Computed values

Formula & Space group & Theory & Average distance from Li to its 15 nearest neighbors [angstrom] \\
\hline
NaLiCuAs & Ama2 & PBEsol & 3.157 \\